We ran ωB97X-D3(BJ) on gaseous SiF2(NEtMe)⁻ (singlet, anion of: (ethylmethylamido)difluorosilicon) and found that its zero-point vibrational energy (ZPVE) is 3.133 eV.